First-principles data

DD-PBE0 run on CsRbAg2Cd2Se4 (space group P-4m2), 2 + 2 superlattice finished: computed band gap = 1.57 eV
optB88-vdW run on Y₃ZrRh₄ (space group P4/mmm, No. 123) (remark: doubtful: it includes the strain energy of another functional's geometry) finished: formation energy = -0.89 eV/atom
vdW-DF2 run on SnGeSi₂C₂ (space group Pmm2, No. 25), 2:2 superlattice finished: density of states within about 0.4 eV of the Fermi level = 0.208 states/eV per atom
HSE06 run on TaZrInGa (space group P4mm) finished: density of states within about 0.4 eV of the Fermi level = 0.367 states/eV per atom, shear modulus (Hill average) = 57.94 GPa, Young's modulus (Hill average) = 151.2 GPa, elastic constant C11 = 247.5 GPa, elastic constant C12 = 59.54 GPa, elastic constant C13 = 85.21 GPa